DFT results

compound & space group & theory & abs. cross section per particle volume (small sphere in water, 400–700 nm) [μm²/μm³] & abs. cross section per particle volume (small sphere in water, 700–1350 nm) [μm²/μm³] \\
\hline
Ca2PtSn2 & C2/m & r2SCAN & 17 & 7.5 \\
MgZrAs2 & R-3m & r2SCAN & 14 & 3.2 \\
SrCaSi3 & Cmcm & r2SCAN & 14 & 12 \\
Ag6ZnGa & P-1 & r2SCAN & 20 & 2.1 \\
LaZr2 & Cmcm & r2SCAN & 13 & 3.4 \\
ordered V2Ga0.5Al0.5 & P4/mmm & r2SCAN & 9.2 & 3.9 \\
Pt5Ge & P-1 & r2SCAN & 15 & 3.8 \\
Sc6P2S3 & C2/m & r2SCAN & 28 & 7.7 \\
CaMgRh2Ge2 & P4mm & r2SCAN & 17 & 6.8 \\
Sr3Mg7Zn2 & R-3m & r2SCAN & 25 & 3.4 \\
SrLa5In6 & Immm & r2SCAN & 20 & 4.2 \\
Ta3Ru & Cmcm & r2SCAN & 11 & 3.2 \\
Y2NiTe & Cmcm & r2SCAN & 16 & 8.4 \\
Y4AsPS2 & P2/m & r2SCAN & 8.6 & 31 \\
Nb2PdPt9 & P4/mmm & r2SCAN & 8.5 & 2.6 \\
CaPd2In & P63/mmc & r2SCAN & 32 & 5.4 \\